{"compound": "Au1 Hf1 O5 Ti1", "space_group": "P1", "method": "r2SCAN+U", "average volume per atom [Å3/atom]": 12.7}
{"compound": "titanium dioxide (TiO₂)", "space_group": "C2/c", "system": "(100) facet", "method": "DFT (r2SCAN)", "specific surface energy [J/m²]": 0.89, "experiment": "TiO2 (rutile, P42/mnm): mean surface energy 2.2 J/m² (surface enthalpy)"}
{"compound": "C14 TaFe₂", "method": "DFT (PBEsol)", "density [g/cm3]": 13.14, "signed distance to the hull of all other phases (positive above) [meV per atom]": -62, "N(E_F) [per eV per atom]": 0.90}
{"compound": "As4 Ba3 Ga1 Na3", "space_group": "P6₃mc", "method": "DFT (r2SCAN)", "average volume per atom [Å3/atom]": 30.3}
{"compound": "As3 Mn3 Mo1", "space_group": "P1̄", "method": "r2SCAN+rVV10", "E_form [eV/atom]": -0.38}
{"compound": "Mg2 Pd1 Pt1", "space_group": "P4/mmm", "method": "DFT (r2SCAN)", "density [g/cm3]": 9.35, "signed distance to the hull of all other phases (positive above) [meV per atom]": 11, "cohesive energy (E_coh) [eV/atom]": 4.12, "N(E_F) [per eV per atom]": 0.21}
{"compound": "Y7B", "space_group": "R-3m", "method": "DFT (r2SCAN)", "remark": "the magnetic order is undecided", "magnetization M [μ_B/atom]": 0.50}
{"compound": "Cu1 Si1 V1", "space_group": "P4/nmm", "method": "DFT (r2SCAN)", "E_form [eV/atom]": -0.32}
{"compound": "O3 Ta1 Ti1", "space_group": "C2", "method": "r2SCAN+U", "average volume per atom [Å3/atom]": 11.2}
{"compound": "Mo3S7", "space_group": "Cm", "method": "r2SCAN+rVV10", "density [g/cm3]": 4.29, "signed distance to the hull of all other phases (positive above) [meV per atom]": 12, "cohesive energy (E_coh) [eV/atom]": 4.83}
{"compound": "B2 rubidium fluoride(211) surface", "method": "DFT (r2SCAN)", "E_vac − E_VBM [eV]": 5.77}
{"compound": "Co3 Ga1", "space_group": "P6₃/mmc", "method": "DFT (r2SCAN)", "magnetization M [μ_B/atom]": 1.25}
{"compound": "Ge1 Ni9", "space_group": "P4/m", "system": "double counting: fixed, bands: pbesol, kelvin: 600", "method": "PBEsol+DMFT at 600 K with a fixed double counting", "magnetic-ion character at the poorer band edge in DMFT, set to 0 if gapless or if a wide band determines the gap [%]": 0.00}
{"compound": "Fe1 Ga1 Rh1 V1", "space_group": "F4̄3m", "system": "double counting: fixed, bands: r2scan, kelvin: 600", "method": "r2SCAN+DMFT at 600 K with a fixed double counting", "magnetic-ion character at the poorer band edge in DMFT, set to 0 if gapless or if a wide band determines the gap [%]": 0.00}
{"compound": "C3 Ta4(210) surface", "space_group": "P4₁22", "method": "DFT (r2SCAN)", "specific surface energy [J/m²]": 2.67}
{"compound": "magnesium germanium nitride (MgGeN₂)", "space_group": "R3̄m", "method": "DFT (r2SCAN)", "magnetization M [μ_B/atom]": 0.00}